Within r2SCAN, olivine-type Mg2GeS4 is found to have a bulk/shear modulus ratio of 1.81, a longitudinal sound velocity vL of 5.92 km s⁻¹, a transverse sound velocity of 3.34 km s⁻¹, a Debye sound velocity vD of 3.72 km s⁻¹, a Debye temperature of 404 K and a κph,min of 0.93 W/m·K.